Calculated properties

Task: estimate the DD-PBE0 on HSE06 geometries result for a fluorine–fluorine defect pair (FO–FO) in quartz (SiO2) (No. 154) (charge +1, spin 1/2, about C1 symmetry, nucleus: O with 2 Si at 1.58 to 1.64 Å, 3.38 Å from the atom with the most spin) (remark: this charge is never the stable one).
Answer: isotropic ¹⁷O HFCC -56.6 MHz, oxygen-17 anisotropic hyperfine constant b, defined by A∥ = a + 2b -5.36 MHz, quadrupolar coupling constant χ of oxygen-17 -6.24 MHz and spin density integrated over the atom's Voronoi cell 0.042 electrons

Task: estimate the DD-r²SCAN result for tungsten on the gallium site (WGa) in zinc-blende GaP (net spin 1 μB at charge 0 and 0 μB at charge -1).
Answer: trap level Et − Ev (0/1-) 1.55 eV and trap depth Ec − Et (0/1-) 0.80 eV

Q: What does r²SCAN+rVV10 with spin–orbit coupling give for the Ti_Mo-V_S defect pair in a free-standing 2H-MoS2 monolayer (remark: such values missed their lab check)?
A: The trap level Et − Ev (1+/0) is -0.21 eV, the trap depth Ec − Et (1+/0) is 1.94 eV, the vacuum-referenced (+1/0) charge transition level is -6.34 eV, the trap level Et − Ev (0/1-) is 0.81 eV, the trap depth Ec − Et (0/1-) is 0.92 eV and the vacuum-referenced (0/-1) charge transition level is -5.32 eV.

Task: estimate the scalar-relativistic r²SCAN result for the Si + Rb system (two neutral atoms in free space) (lowest electronic state found, classical scattering by the repulsive part of the potential, Si striking Rb at rest, by laboratory energy) (remark: not checked against measurements).
Answer: Sn at 133 eV 197 eV Å², Sn at 399 eV 329 eV Å², Sn at 1329 eV 522 eV Å² and Sn at 3986 eV 726 eV Å²